Al6C3N2 [R-3m], Te substituting for N, 1 in 8 by HISS (remark: doubtful) -> total magnetic moment per cell 0.500 Bohr magnetons, highest spin moment of any atom 0.023 Bohr magnetons
orthorhombic IrRh [Pmmn], (1 1 0) surface plane, 6.6 Å thin film by DFT (r2SCAN) -> γ_surf 2.4 J/m²